Computed values

TPSS predicts that a neutral W-site vacancy (next to 3 S and 3 Se) in trigonal W$_{2}$S$_{3}$Se (P3m1, #156) (24-atom cell) (remark: doubtful: the moment doesn't fit the electron count, so bands are partly filled on this k-mesh) has a total spin magnetic moment of the cell of 1.125 μB and a largest on-site spin moment of 0.186 μB.
PBE gives a neutral Ge-site vacancy (site 2 of 2) in tetragonal Ge$_{5}$SiN$_{8}$ (I-4, #82) (28-atom cell) a total spin magnetic moment of the cell of 4 μB and a largest on-site spin moment of 0.789 μB.
PBE+D3(BJ) gives a neutral Zr vacancy in ZrNI (R-3m) (24-atom cell) (remark: doubtful: the moment doesn't fit the electron count, so bands are partly filled on this k-mesh) a total spin magnetic moment of the cell of 1.842 μB and a largest on-site spin moment of 0.356 μB.
TASK predicts that a N dopant on an O site (site 2 of 2) in orthorhombic BaZrO$_{3}$ (Cmmm, #65) (under +0.8% of biaxial strain in the (110) plane, 16.7% N) has a total spin magnetic moment of the cell of 1 μB and a largest on-site spin moment of 0.329 μB.
rSCAN gives neutral interstitial Cs in CsGaS$_{2}$-mC16 (C2/c, #15) (32-atom cell) a total spin magnetic moment of the cell of 1.001 μB and a largest on-site spin moment of 0.255 μB.
vdW-DF-cx predicts that the neutral vacancy (site 1 of 2) in graphite (C) (P6$_{3}$/mmc, #194) (36-atom cell) (remark: doubtful: the moment doesn't fit the electron count, so bands are partly filled on this k-mesh) has a total spin magnetic moment of the cell of 0.613 μB and a largest on-site spin moment of 0.185 μB.
vdW-DF-cx predicts that Hg substituting for Ga (site 1 of 4) in Ga4Se3S (P3m1) (1 in 16) (remark: doubtful) has a total spin magnetic moment of the cell of 0.001 μB and a largest on-site spin moment of 0.000 μB.
PBE0 predicts that a neutral Sb-site vacancy (site 2 of 2) in trigonal Al$_{3}$As$_{2}$Sb (P3m1, #156) (36-atom cell) (remark: doubtful) has a total spin magnetic moment of the cell of 0.985 μB.
PBE gives a neutral Ge-site vacancy in rhombohedral Ge$_{3}$Si$_{3}$N$_{8}$ (R3, #146) (28-atom cell) a total spin magnetic moment of the cell of 4 μB and a largest on-site spin moment of 0.790 μB.
MS2 predicts that a neutral Si-site vacancy (site 2 of 8) in monoclinic Si$_{8}$Ge$_{7}$Sn (Cm, #8) (48-atom cell) (remark: doubtful) has a total spin magnetic moment of the cell of 0.222 μB and a largest on-site spin moment of 0.040 μB.
PBE predicts that a S dopant on a N site (site 2 of 4) in alpha-Si$_{3}$N$_{4}$ (P31c, #159) (1 in 16) (remark: doubtful: the moment doesn't fit the electron count, so bands are partly filled on this k-mesh) has a total spin magnetic moment of the cell of 0.893 μB and a largest on-site spin moment of 0.050 μB.
HSE06 predicts that Cd substituting for Ga (next to 1 Ga and 3 Se) in In2Ga2SSe3 (P3m1) (25% Cd) (remark: doubtful) has a total spin magnetic moment of the cell of 0.125 μB and a largest on-site spin moment of 0.033 μB.
PBEsol predicts that a neutral Si-site vacancy (site 9 of 11) in monoclinic GeSi$_{11}$ (Cm, #8) (36-atom cell) (remark: doubtful: the moment doesn't fit the electron count, so bands are partly filled on this k-mesh) has a total spin magnetic moment of the cell of 0.500 μB and a largest on-site spin moment of 0.080 μB.
PBEsol predicts that neutral H at an interstitial site in hexagonal AlVC$_{2}$ (P6$_{3}$mc, #186) (32-atom cell) (remark: doubtful) has a total spin magnetic moment of the cell of 0.255 μB and a largest on-site spin moment of 0.090 μB.
WC gives a neutral O-site vacancy (4-fold site) in rhombohedral LaBi$_{2}$FeO$_{6}$ (R3, #146) (30-atom cell) a total spin magnetic moment of the cell of 13 μB and a largest on-site spin moment of 3.797 μB.
PBEsol predicts that an In dopant on a Mn site in a sheet of MnNiCl$_{4}$ (16.7% In) has a total spin magnetic moment of the cell of 36 μB and a largest on-site spin moment of 4.289 μB.